{"formula": "CaFe7O12", "sg": "Im-3", "xc": "HSE06", "remark": "not the ground state; doubtful: the run may have ended in a false, metastable or unconverged electronic or spin state", "largest atomic spin magnetic moment [μ_B]": 2.852}
{"formula": "CdGa3", "sg": "Cmmm", "case": "+1% uniaxial strain along [010]", "xc": "r²SCAN", "electronic density of states near the Fermi level (within about 0.2 eV) [states/eV per atom]": 0.343, "stress along the uniaxial loading direction (positive for tension) [GPa]": 0.485}
{"formula": "TaV₃Co₄Ge₄", "sg": "Pm", "xc": "HSE06", "electronic density of states near the Fermi level (within about 0.4 eV) [states/eV per atom]": 0.295}
{"formula": "Ta₃TiRh₄Cu₁₆", "sg": "P4̄3m", "case": "external pressure of 4 GPa", "xc": "PBEsol", "volume per atom [Å³/atom]": 12.3}
{"formula": "SiO₂", "sg": "P1", "case": "+1% strain applied along the [100] axis", "xc": "r²SCAN", "calculated energy band gap [eV]": 6.51, "measured": "unstrained SiO2 (quartz, P3121): band gap = 9.0 eV (approximate)"}
{"formula": "CuC₂N₃", "sg": "Pnma", "case": "(001) plane strained biaxially by +2%", "xc": "r²SCAN", "volume per atom [Å³/atom]": 13.9}
{"formula": "CaTiIrAl", "sg": "F4̄3m", "xc": "PBEsol", "remark": "doubtful", "mean electronic dielectric constant ε_∞": 26.73, "directionally averaged long-wavelength refractive index": 5.170}
{"formula": "V₅W₂Cr", "sg": "I4/mmm", "xc": "SevenNet-0 (machine-learned potential)", "elastic constant C11 [GPa]": 270.0, "elastic constant C12 [GPa]": 253.8, "elastic constant C13 [GPa]": 200.9, "elastic constant C33 [GPa]": 305.9, "elastic constant C44 [GPa]": -16.44}
{"formula": "Cs2YScS4", "sg": "P-3m1", "xc": "HSE06", "E_f [eV per atom]": -1.94}
{"formula": "Rh₃Ag₂Cu₂", "sg": "I4mm", "xc": "optB88-vdW", "E_f [eV per atom]": 0.12}
{"formula": "V4WC4P", "sg": "R-3m", "xc": "HSE06", "lowest optical phonon frequency at Γ (imaginary shown as negative) [cm⁻¹]": 75.58}
{"formula": "Zr₂BP", "sg": "Cmcm", "xc": "PBEsol", "Θ_D (elastic) [K]": 461.5}
{"formula": "C₁₀H₁₀AuN₂Se₈", "sg": "P1̄", "xc": "GW (G₀W₀@r2SCAN)", "calculated energy band gap [eV]": 0.59}
{"formula": "CdRuNi2C", "sg": "P4/mmm", "case": "+1.5% uniaxial strain along [100]", "xc": "r2SCAN+rVV10", "calculated energy band gap [eV]": 0.00}
{"formula": "Mn₂NiGe", "sg": "P4/mmm", "xc": "PBEsol", "bulk modulus [GPa]": 172}
{"formula": "Nb₅Ru", "sg": "Cmmm", "xc": "r²SCAN", "volume per atom [Å³/atom]": 17.1}
{"formula": "AgSn₂Sb₃", "sg": "Cm", "xc": "PBEsol", "E_f [eV per atom]": 0.10}
{"formula": "URu₂Si₂", "sg": "I4/mmm", "xc": "r²SCAN", "remark": "not the ground state", "electronic density of states near the Fermi level (within about 0.4 eV) [states/eV per atom]": 0.810, "largest atomic spin magnetic moment [μ_B]": 2.131, "measured": "ordered moment = 0.03 μB (for U, low temperature ordered moment)"}
{"formula": "Ni5CuAl4", "sg": "P4/mmm", "case": "on the lattice of Ni5CuGa4", "xc": "vdW-DF-cx", "electronic density of states near the Fermi level (within about 0.2 eV) [states/eV per atom]": 0.466}
{"formula": "Ti₂BiSb₃", "sg": "Fmm2", "case": "(001) plane strained biaxially by +1%", "xc": "r²SCAN", "first-shell Bi bond distance (max.) [Å]": 2.997, "ε_⊥ (normal to the (001) plane) [%]": -0.615}
{"formula": "Ca2Ga2O5", "sg": "Ima2", "case": "+2% biaxial strain in the (001) plane, other dimensions held", "xc": "HSEsol", "calculated direct band gap [eV]": 3.470}
{"formula": "TiPd₂Au₄", "sg": "C2/m", "xc": "BEEF-vdW", "E_f [eV per atom]": -0.29}
{"formula": "PbZn₇O₈", "sg": "P3m1", "case": "biaxially strained by +4.5% in the (0001) plane, cell otherwise fixed", "xc": "r²SCAN", "conduction-band effective mass [m₀]": 0.53}
{"formula": "WTiSi₃C₅", "sg": "P3m1", "xc": "r²SCAN", "E_f [eV per atom]": -0.04}
{"formula": "Mo₃VS₈", "sg": "P6̄m2", "case": "(0001) plane strained biaxially by -0.75%", "xc": "rev-vdW-DF2", "electronic density of states near the Fermi level (within about 0.4 eV) [states/eV per atom]": 0.186, "DOS spin polarization near E_F [%]": -10.72, "largest atomic spin magnetic moment [μ_B]": 0.601, "strain energy [meV/atom]": 1.780, "average in-plane normal stress (+ tensile, − compressive) [GPa]": -1.999}
{"formula": "CsKTi₂O₁₂I₂", "sg": "C2", "case": "(001) plane strained biaxially by +0.8%", "xc": "PBEsol", "volume per atom [Å³/atom]": 16.6}
{"formula": "B₂PAs", "sg": "R3m", "xc": "GW (G₀W₀@PBEsol)", "calculated direct band gap [eV]": 3.625}
{"formula": "GeBiSbTe₄", "case": "2D form", "xc": "SCAN+rVV10", "remark": "doubtful: it includes the strain energy of another functional's geometry", "E_f [eV per atom]": -0.04}
{"formula": "Ag₇Cu", "sg": "Cmmm", "xc": "r²SCAN", "volume per atom [Å³/atom]": 16.6}
{"formula": "CrIn₂Se₂S₂", "sg": "Imma", "case": "collinear AFM, moments changing sign from one (110) plane to the next", "xc": "HSE06", "electronic density of states near the Fermi level (within about 0.4 eV) [states/eV per atom]": 0.110, "largest atomic spin magnetic moment [μ_B]": 3.509}
{"formula": "YbAsO4", "sg": "I41/amd", "xc": "MS2", "remark": "4f levels left out", "calculated direct band gap [eV]": 4.388}
{"formula": "FeCo2Ir2ZnGa2", "sg": "Imma", "xc": "MACE-MPA-0 (machine-learned potential)", "bulk modulus [GPa]": 189}